First-principles data

formula & symmetry & theory & mixing energy relative to Li2SrSe2 and Na2SrSe2 in the P-3m1 structure [meV atom⁻¹] \\
\hline
NaLiSrSe2 (sodium lithium strontium selenide) & P3m1 & AM05 & 29.07 \\